Simulation summary

When tetragonal CsMgAs (P4/nmm) is calculated with G0W0 with spin-orbit coupling, the calculated E<sub>gap</sub> is 2.2 eV.
We ran HSE06 hybrid DFT on hexagonal Sr<sub>2</sub>UN<sub>3</sub>Br (P6<sub>3</sub>/mmc) and found that its calculated E<sub>gap</sub> is 2.1 eV.
When cubic Rb<sub>2</sub>LiAlF<sub>6</sub> (Fm-3m) is calculated with r2SCAN meta-GGA, the calculated E<sub>gap</sub> is 8.7 eV.
When tetragonal Th<sub>2</sub>N<sub>2</sub>ClF (P4/nmm) is calculated with HSE06 hybrid DFT, the calculated E<sub>gap</sub> is 3.8 eV.
We ran r2SCAN meta-GGA on rhombohedral NaAg<sub>4</sub>Sb<sub>2</sub> (R-3m) and found that its calculated E<sub>gap</sub> is 0.0 eV.
We ran HSE06 hybrid DFT on hexagonal lithium borocarbide (LiBC) (P6<sub>3</sub>/mmc) and found that its calculated E<sub>gap</sub> is 1.6 eV.
When tetragonal lithium monosilicide (LiSi) (I4<sub>1</sub>/a) is calculated with HSE06 hybrid DFT, the calculated E<sub>gap</sub> is 0.2 eV.
We ran DD-RSH-CAM with spin-orbit coupling on LiZnAs (P4/nmm) and found that its calculated E<sub>gap</sub> is 1.5 eV. As measured, LiZnAs (F-43m) has a band gap of 1.5 eV (direct).
We ran HSE06 hybrid DFT on tetragonal Sr<sub>3</sub>PbSe<sub>2</sub>S<sub>2</sub> (I4/mmm) and found that its calculated E<sub>gap</sub> is 2.1 eV.
When monoclinic LaBi<sub>3</sub>S<sub>6</sub> (P2<sub>1</sub>/c) is calculated with HSE06 hybrid DFT, the calculated E<sub>gap</sub> is 2.1 eV.
We ran HSE06 hybrid DFT on monoclinic BaP<sub>2</sub> (P2<sub>1</sub>/c) and found that its calculated E<sub>gap</sub> is 1.1 eV.
When rhombohedral RbErO<sub>2</sub> (R-3m) is calculated with r2SCAN meta-GGA (remark: 4f levels left out), the calculated E<sub>gap</sub> is 4.2 eV.
We ran HSE06 hybrid DFT on Tl2PoO3 (Pnma) and found that its calculated E<sub>gap</sub> is 2.4 eV.
We ran HSE06 hybrid DFT on monoclinic Ba<sub>5</sub>O<sub>4</sub>(O<sub>2</sub>) (Cm) and found that its calculated E<sub>gap</sub> is 3.5 eV.
We ran HSE06 hybrid DFT on monoclinic TlBiO<sub>2</sub> (C2/c) and found that its calculated E<sub>gap</sub> is 2.2 eV.
When rhombohedral Tl<sub>2</sub>CdAs<sub>2</sub>Te<sub>5</sub> (R3m) is calculated with r²SCANh, the calculated E<sub>gap</sub> is 0.7 eV.